Simulation summary

Zn₇AlSc₂Ca₂ (space group No. 6), two widely spaced dopants by HISS (remark: doubtful: the average over energy may be far from the value at the Fermi level itself, and can even change the other way) → density of states within about 0.4 eV of the Fermi level 0.359 states/eV per atom
Pt₅FeV₂ (space group No. 65) by SCAN+rVV10 (remark: doubtful) → density of states within about 0.4 eV of the Fermi level 0.666 states/eV per atom, spin polarisation near the Fermi level -40.04 %, largest spin moment on one atom 3.227 μB
Ru₃TiO₈ (space group No. 10) by mBEEF → density of states within about 0.4 eV of the Fermi level 0.549 states/eV per atom
GaAu₅CaGe (space group No. 44) by DFT (LDA) → density of states within about 0.4 eV of the Fermi level 0.371 states/eV per atom
Pt₈Ru (space group No. 139) by vdW-DF2 → density of states within about 0.4 eV of the Fermi level 1.765 states/eV per atom
VHfS₂Se₂, neutral vanadium-site vacancy (v(V)) in a sheet, 36-atom supercell by DFT (PBEsol) → density of states within about 0.4 eV of the Fermi level 0.425 states/eV per atom, spin polarisation near the Fermi level 24.88 %, net spin moment of the cell 2.742 μB, largest spin moment on one atom 1.135 μB
Ir₄YSr (space group No. 216) by r2SCAN+D3(BJ)-ATM → density of states within about 0.4 eV of the Fermi level 0.728 states/eV per atom
Cu8In3Sn (space group Cm), neutral N interstitial, 36-atom cell by DFT (PBEsol) → density of states within about 0.4 eV of the Fermi level 0.263 states/eV per atom
SnAuCu (space group No. 216), neutral Sn-site vacancy (VSn), 24-atom supercell by hybrid DFT (HSE06) (remark: doubtful) → density of states within about 0.4 eV of the Fermi level 0.325 states/eV per atom
GaPd₃Ca₂ (space group No. 166) by DFT (LDA) → density of states within about 0.4 eV of the Fermi level 0.388 states/eV per atom
NiCu2Al2 (space group R3m) by r2SCAN+rVV10 → density of states within about 0.4 eV of the Fermi level 0.477 states/eV per atom
CaRh2GaSi (space group I4mm), Sn substituting for Ga, 1 in 5 by BEEF-vdW → density of states within about 0.4 eV of the Fermi level 0.408 states/eV per atom